crystal	symmetry	case	experimental value	theory	remark	theoretical band gap [eV]
Ga5AlN3As3	P3m1, No. 156	-	-	BEEF-vdW	-	0.00
PdSn6	P4/mmm	-	-	LDA	-	0.00
distorted-rutile NbO2	I41/a, No. 88	strained +2.4% in shear between [001] and [110]	unstrained NbO2 (I41/a): band gap 0.88 eV	r²SCAN	-	0.70
Hf2TaSe6	R-3	-	-	OFR2	-	0.00
C10H2I2O2S2	P21/c, No. 14	at 1.5 GPa	-	HSE12	-	1.59
CdSiSbAs	I212121, No. 24	-	-	HSE06	-	0.81
ZrTaPt8	Cmmm, No. 65	in the unit cell of ZrTaAu8	-	WC	-	0.00
ordered PbS0.25Se0.25Te0.5	Imma, No. 74	-	-	PBEsol0	-	1.48
ZnTiF6	Fm-3m, No. 225	at 4 GPa	-	evGW0@r²SCAN	doubtful: the step to a band edge, which was taken from another method's bands, may not hold here	10.12
CrRh6Au	P4/mmm	-	-	r²SCAN	-	0.00
SnCdSeTe	R3m	on the lattice of SnGeSeTe	-	HISS	-	0.00
RbCrVCl6	P-31c, No. 163	(0001) in-plane biaxial strain of +1%	-	r²SCAN	-	0.62
Ag2CaCl4	C2/m	-	-	DD-r²SCANH	-	5.16
La4Ni8AgPtSb6	I-42m, No. 121	-	-	PBEsol+DMFT	-	0.00
InAl4NAs4	Imm2, No. 44	-	-	HSE06	-	1.01
TiSHCl	R3m, No. 160	(0001) in-plane biaxial strain of +0.8%	-	B1WC	-	2.21